Calculated properties

Within HSE06, tetragonal cesium azide is found to have a computed band gap of 5.49 eV.